In₃AgRh₂La₃ [P6̄2m] | r2SCAN meta-GGA | permittivity at 633 nm (ε1): -0.67 | permittivity at 633 nm (ε2): 19